First-principles data

We ran transition-state theory on HSE06-D3(BJ)//r²SCAN+rVV10 on the reaction RuO4 → RuO4* (in which the surface's Si-N bond parts) at a full inhibitor layer of 1,2,4-triazole (bound by triazole + NH2* → C2H2N3* + NH3; 3.4 per nm²) on amorphous Si3N4 with 4.3 NH2 and 4.3 NH per nm² (1.16 nm² cell, gas at 10 Pa) (remark: not checked against measurements; a structure isn't fully relaxed; from a constrained structure, not a true saddle; its edge-sharing tetrahedra may be unusually reactive; one patch of a glass that a learned potential made; the slab has a lower form; with estimated vibrations) and found that its log10[k(250 °C)/s⁻¹] for the adsorbed precursor state reacting is -14.9.